Simulation summary

Task: estimate the detailed balance with unit sticking on RPBE//rev-vdW-DF2 result for AlH2Cp adsorbed on Al/Cu-terminated η2-CuAl(001) (axes b < c < a) (remark: the same calculation in rev-vdW-DF2 missed its lab check on binding energies).
Answer: log10 k_des (s⁻¹) at 200 °C 4.5, log10 k_des (s⁻¹) at 300 °C 6.8 and log10 k_des (s⁻¹) at 400 °C 8.3

Task: estimate the detailed balance with unit sticking on optB88-vdW//rev-vdW-DF2 result for AlCl on the Al-terminated (110) surface of D0₂₃ ZrAl3 (remark: the same calculation in rev-vdW-DF2 missed its lab check on binding energies; some starts fell apart, so it may be short-lived).
Answer: log10 k_des (s⁻¹) at 200 °C -2.5, log10 k_des (s⁻¹) at 300 °C 0.6 and log10 k_des (s⁻¹) at 400 °C 2.8

Q: What does detailed balance with unit sticking on rev-vdW-DF2 give for CH3CH2CH2CH3 adsorbate on Al/Cu-terminated θ-phase CuAl2(101) (remark: this method missed its lab check on binding energies)?
A: The log10 k_des (s⁻¹) at 200 °C is 12.1, the log10 k_des (s⁻¹) at 300 °C is 12.6 and the log10 k_des (s⁻¹) at 400 °C is 12.9.

Q: What does detailed balance with unit sticking on rev-vdW-DF2 give for AlH2Cl(ads) on NiAl(100) with Al termination (remark: this method missed its lab check on binding energies)?
A: The log10 k_des (s⁻¹) at 200 °C is -10.8, the log10 k_des (s⁻¹) at 300 °C is -6.0 and the log10 k_des (s⁻¹) at 400 °C is -2.7.

Task: estimate the detailed balance with unit sticking on optB88-vdW//rev-vdW-DF2 result for cyclo[CH2CH2CH2CH2CHCH] adsorbed on Ir(100) (remark: the same calculation in rev-vdW-DF2 missed its lab check on binding energies).
Answer: log10 k_des (s⁻¹) at 200 °C -1.1, log10 k_des (s⁻¹) at 300 °C 2.2 and log10 k_des (s⁻¹) at 400 °C 4.4

Q: What does detailed balance with unit sticking on RPBE//rev-vdW-DF2 give for F(ads) as an atomic adsorbate on Al-terminated Ni2Al3(10-11) (remark: the same calculation in rev-vdW-DF2 missed its lab check on binding energies)?
A: The log10 k_des (s⁻¹) at 200 °C is -44.1, the log10 k_des (s⁻¹) at 300 °C is -33.8 and the log10 k_des (s⁻¹) at 400 °C is -26.6.

Task: estimate the detailed balance with unit sticking on r²SCAN+rVV10//rev-vdW-DF2 result for RuCl4 on Al/Ru-terminated RuAl(110) (remark: the same calculation in rev-vdW-DF2 missed its lab check on binding energies; may be bound too weakly, as this method favours another spin; the slab's lower magnetic state isn't used).
Answer: log10 k_des (s⁻¹) at 200 °C -48.0, log10 k_des (s⁻¹) at 300 °C -36.4 and log10 k_des (s⁻¹) at 400 °C -28.3

Task: estimate the detailed balance with unit sticking on RPBE//rev-vdW-DF2 result for Si2Cl6* on ScSi(010) (Sc/Si termination, cell with c < a < b) (remark: the same calculation in rev-vdW-DF2 missed its lab check on binding energies; some starts fell apart, so it may be short-lived).
Answer: log10 k_des (s⁻¹) at 200 °C -5.7, log10 k_des (s⁻¹) at 300 °C -1.8 and log10 k_des (s⁻¹) at 400 °C 0.9